bare TiN(100), reaction [C2H5S]* + Ru(EtCp)2 → EtCp* + [C2H5S]Ru(EtCp) (Ru(EtCp)2 = bis(ethylcyclopentadienyl)ruthenium) at a full inhibitor layer of diethyl sulfide (bound by Et2S → C2H5S* + C2H5*; 2.2 per nm²), 1.78 nm² cell by r2SCAN+rVV10 (remark: an unconfirmed saddle) → QTAIM charge of the reacting Ti atom at the transition state 1.93 e, QTAIM charge of the reacting S atom at the transition state -0.52 e, QTAIM charge of the reacting Ru atom at the transition state 0.72 e